First-principles data

Q: What does PBEsol give for Al substituting for Ga in Sr2Au3Ga in Pmm2 (1 in 4)?
A: The density of electronic states g(E) within roughly 0.4 eV on either side of the Fermi level is 0.520 states/eV per atom.

Q: What does PBEsol give for Al9CoMo2 in P1?
A: The density of electronic states g(E) within roughly 0.4 eV on either side of the Fermi level is 0.512 states/eV per atom.

Q: What does r²SCAN+D3(BJ) give for Mo3TiSe6Te2 in Imm2?
A: The density of electronic states g(E) within roughly 0.4 eV on either side of the Fermi level is 0.448 states/eV per atom.

Task: estimate the SG4 result for a neutral Pd vacancy defect (Vac_Pd) (11-fold site) in AgPd7Se2 in I4/mmm (30-atom cell).
Answer: density of electronic states g(E) within roughly 0.4 eV on either side of the Fermi level 0.675 states/eV per atom

Task: estimate the PBEsol result for WHfSi2C4 in Cm.
Answer: density of electronic states g(E) within roughly 0.4 eV on either side of the Fermi level 0.356 states/eV per atom

Task: estimate the SOGGA result for Tl-site Hg (Hg_Tl) in TlY3 in R-3m (under +0.75% of biaxial strain in the (111) plane, 1 in 9).
Answer: density of electronic states g(E) within roughly 0.4 eV on either side of the Fermi level 1.226 states/eV per atom

Q: What does OFR2 give for CoPt4Ni4 in I4/mmm?
A: The density of electronic states g(E) within roughly 0.4 eV on either side of the Fermi level is 1.289 states/eV per atom, the spin polarization around the Fermi energy is -52.86 % and the largest local spin magnetic moment μ_spin is 1.947 Bohr magnetons.

Q: What does PBEsol give for a neutral vanadium vacancy defect (Va_V) in SnV2O6 in P-31m (27-atom cell)?
A: The density of electronic states g(E) within roughly 0.4 eV on either side of the Fermi level is 0.359 states/eV per atom, the net μ_spin per cell is 0.005 Bohr magnetons and the largest local spin magnetic moment μ_spin is 0.002 Bohr magnetons.